* Ga4BP5 (space group R3m), (11-20) surface, 5.6 Å film: DFT (PBEsol) CBM depth below vacuum 4.87 eV
* cadmium dichloride (CdCl2) (space group R-3m), sheet, 5 layers: SevenNet-l3i5+D3(BJ) (machine-learned potential) cleavage energy Ecl 0.20 J/m^2
* Ga2Mg3GeO8 (space group Cm), neutral Ga-site vacancy (VGa) (site 1 of 2), 28-atom cell: DFT (PBEsol) total magnetization of the cell 3 μB, max. atomic spin moment ms 0.557 μB
* In2Pd4Ti3 (space group P-3m1), (10-10) facet, 7.7 Å film: PBEsol+SOC total magnetic moment per atom 0.13 μ_B/atom